Computed values

Al(CH2CHCH2)(N(CH3)2) adsorbed on Al-terminated NiAl(100) / rev-vdW-DF2 (remark: this method missed its lab check) / energy of formation from Al(s), CH₄(g), NH₃(g) and H₂(g) 2.06 eV
zinc-blende BN, substitutional S impurity at the N site complexed with a vacant N site (S_N–Va_N), charge +1, spin 1/2, about Cs symmetry, nucleus: N with 4 B at 1.55 to 1.58 Å, 3.14 Å from the atom with the most spin, mean of 2 alike / DFT-HSE06 (remark: a lower, rearranged state exists) / smallest-magnitude principal value of the ¹⁴N hyperfine tensor 9.94 MHz / principal component of A(¹⁴N) with the second-largest magnitude 10.1 MHz / A(¹⁴N) principal value (largest in magnitude) 13.0 MHz / core polarisation term of the ¹⁴N isotropic HFCC -0.59 MHz
an SnS-type monolayer of SiGeS2 (Si and S above, Ge and S below), relaxed from a polar start / DFT-r2SCAN (remark: not checked against measurements; another form is lower than the polar one) / computed band gap E_g 1.77 eV
reaction of [Ge(OH)₅]⁻ with C₉H₇NO in water to give [Ge(C₉H₆NO)(OH)₄]⁻ and H₂O, ligand, in any protonation state: 8-hydroxyquinolinate / LC-ωPBE-D3(BJ)/SMD//B3LYP-D4 with no outer waters (remark: not checked against measurements, and ωB97M-V/SMD's mean absolute error on binding constants is 9.3 log units) / base-10 logarithm of the equilibrium constant at 25 °C 2.9
zinc-blende GaAs in F-43m, Si on As's site next to Si on As's site, charge -1, spin 1/2, about C2v symmetry, nucleus: Si with 4 Ga at 2.38 to 2.44 Å, part of the defect and with the most spin, mean of 2 alike / DFT-HSE06 (remark: probably depends on the cell's size; the isotropic part lacks core polarization) / ²⁹Si principal hyperfine coupling constant (smallest in magnitude) 11.3 MHz / ²⁹Si principal hyperfine coupling constant (intermediate in magnitude) 12.6 MHz / largest-magnitude principal component of A(²⁹Si) -50.1 MHz
SiO₂/GaN system (polar GaN orientations), Si atom (bonded to 4 O at 1.61 to 1.63 Å; 2.9 Å from the defect's centre; 5.3 Å into the amorphous SiO2 from the interface at the N face (000-1) of GaN) at an O vacancy (charge +2; 2.7 Å into the amorphous SiO2 from the interface at the N face (000-1) of GaN) in a stack / HSE06 ΔSCF (remark: atoms' shifts narrowly missed their lab check; one small model of the interface; the frozen core made Si's shifts 12% too large in test molecules) / Si 2p CLS vs. mean BE inside defect-free a-SiO₂ 0.62 eV
amorphous multicomponent oxide with In, Ga and Zn cations in a mole ratio of 3:1:1, O atom (bonded to 4 In at 2.15 to 2.27 Å), defect-free, melt-quenched sample 6 / HSE06 on r2SCAN geometries (remark: such values missed their lab check; a learned potential made the glass) / C_Q (e²qQ/h) of ¹⁷O -1.36 MHz
aqueous [Mn(SO4)(H2O)5]⁺, octahedral, quintet, ligand bound by 1 sulfuryl O; ligand, in any protonation state: sulfate / B3LYP-D4/C-PCM with no outer waters / sulfuryl O–Mn bond distance 1.837 Å / shortest Mn–OH2 bond length 1.982 Å / longest Mn–OH2 bond length 2.185 Å
non-crystalline HfO₂ layer over a non-crystalline SiO₂ underlayer, O atom (bonded to 1 Si at 1.63 Å and 2 Hf at 2.15 to 2.17 Å; 4.7 Å from the defect's centre; 0.2 Å into the amorphous SiO2 from the interface) at an O vacancy with added 2 F (charge 0; 0.8 Å into the amorphous HfO2 from the interface) in a stack / r2SCAN ΔSCF on HSE06 geometries (remark: atoms' shifts narrowly missed their lab check; one small model of the interface; includes a wider rearrangement of the stack; includes this model's interface dipole) / O 1s CLS vs. mean BE inside defect-free a-HfO₂ 1.06 eV
rutile SnO2 in P42/mnm, Pd on Sn's site, charge +1, spin 1/2, about C2v symmetry, nucleus: Sn with 6 O at 2.06 to 2.13 Å, 4.84 Å from the atom with the most spin / DFT-HSE06 (remark: the isotropic part lacks core polarization) / ¹¹⁹Sn isotropic hyperfine parameter 5.37 MHz / anisotropic part (A∥ − a)/2 of the ¹¹⁹Sn hyperfine interaction 0.15 MHz
amorphous In-Ga oxide (In:Ga = 3:1), In atom (bonded to 5 O; to 6 O without the defect; 2.72 Å from the defect) at interstitial H (charge -1; as a hydroxyl; nearest metals Ga at 2.3 Å, In at 2.7 Å, In at 2.8 Å, In at 2.9 Å and In at 3.1 Å) / LAK on r2SCAN geometries (remark: such values missed their lab check, which had only other elements; a learned potential made the glass; metals trap two of the electrons, and in HSE06 such forms are almost never as stable as charge +1; includes a lasting rearrangement of the glass) / C_Q(¹¹⁵In) 222 MHz
indium zinc oxide (amorphous, 1 In per 3 Zn), Zn atom (bonded to 4 O; 2.53 Å from the defect) at an O vacancy with one H 3.2 Å away (charge -1; as H on metal; the missing O was bonded to 4 Zn; the metals nearest to the vacant site are Zn at 1.5 Å, Zn at 1.6 Å, Zn at 2.0 Å, Zn at 2.7 Å and Zn at 3.2 Å) / DFT-r2SCAN (remark: such values missed their lab check; a learned potential made the glass; it may ionize in a larger cell; metals trap two of the electrons, and in HSE06 such forms are almost never as stable as charge +1) / ⁶⁷Zn quadrupole coupling C_Q (eQV_zz/h) 20.0 MHz / electric field gradient asymmetry parameter 0.61
amorphous SiO2 with 4.1 F per nm², etch step (*O)3SiF + HF(g) + HF(g) → (*O)2SiF2 + *OH + HF(g) (HF breaking the Si-O back bond, with a second HF as the proton's relay), at the Si that starts bonded to F at 1.56, O at 1.61, O at 1.62 and O at 1.64 Å, whose 1.64 Å bond breaks, 1.45 nm² cell / HSE06-D3(BJ)//r2SCAN+rVV10 with a ωB97M-V cluster correction (remark: r2SCAN+rVV10 missed its lab check on barriers; one patch of a glass that a learned potential made; one site of one small amorphous model; the surface is metastable, as it has a lower form) / activation energy from the adsorbed state 1.03 eV / transition-state energy relative to the separated reactants 0.39 eV / reverse activation energy relative to the adsorbed products 1.92 eV / effective activation energy E_a,eff (largest rise from any state to any subsequent state, desorption included) 1.03 eV
α-GaN, substitutional Re impurity at the Ga site (Re_Ga), charge +1, spin 1/2, about Cs symmetry, nucleus: Ga with 4 N at 1.93 to 1.98 Å, 3.28 Å from the atom with the most spin, mean of 2 alike / DD-PBE0 on HSE06 geometries / C_Q(⁶⁹Ga) 11.6 MHz / net unpaired spin inside the atomic Voronoi polyhedron 0.007 electrons
clean RuAl(110) surface, ordered monolayer of the phosphonic acid C11H23O3P (R-PO(OH)2 → RPO3H* + ½ H2, R = undec-10-enyl), molecules packed at 3.99 per nm², 1 to a cell / rev-vdW-DF2 (remark: this kind of calculation missed its lab check; r2SCAN+rVV10's magnetism here may be an artefact; such tilts were far too large) / chain tilt angle from the surface normal 48 deg
bare monoclinic HfO2(001), surface Hf atom (bonded to 4 O, and to N of the adsorbate; 0.8 Å below the adsorbate-free surface's top heavy atom) beside reacted SiMe3(NHSiMe3) (split into C3H10NSi (on Hf) and C3H9Si (on O)), coverage 0.95 per nm² / PBEsol ΔSCF on r2SCAN+rVV10 geometries (remark: its lab check passed, but had no case like this; the surface is metastable, as it has a lower form; other products may be lower; less sure for a transition metal in a compound) / Hf 4f7/2 core-level shift with respect to the substrate line -0.02 eV